DFT results

Crystal; Space group; Case; Theory; Remark; Result
splitting of CH3CH* into CH3* and CH* on the scandium/silicon-terminated (010) face of ScSi (c the shortest axis, b the longest); -; -; harmonic transition-state theory on rev-vdW-DF2; this method missed its lab check on barriers; "log10(kf/s⁻¹) at 200 °C 3.6; log10(kf/s⁻¹) at 300 °C 5.2; log10(kf/s⁻¹) at 400 °C 6.4; lg(k_rev/s⁻¹) at 300 °C, site-normalised, unit coverages 0.4"
TiSi2 (titanium disilicide); Cmcm; interstitial In (In_i) diffusion, lattice constants a < c < b; r2SCAN meta-GGA; -; "magnetic moment of In in the lowest-energy state 0 Bohr magnetons; ΔV_rel (ground state) 30.3 Å3; minimum In-Si distance in the ground state 2.55 angstrom; minimum In-Ti distance in the ground state 2.75 angstrom"